Computed values

crystal, system, theory, atomic-sphere magnetic moment of the SiF3 group at t = 264.44 fs [μ_B]
"fluorine-modified silicon (100) (starting surface: clean, p(2×2) asymmetric dimers, amount added: 13.5 atoms/nm²)", "recoil ejection of SiF3 from the surface, SiF3 group with 1 Si–Si back-bond and its Si at 1.24 Å below the outermost atom, launched as a whole with 4.865 eV along the outward normal, 1.18 nm² surface cell, T = 0 K, single trajectory", r²SCAN molecular dynamics, 0.46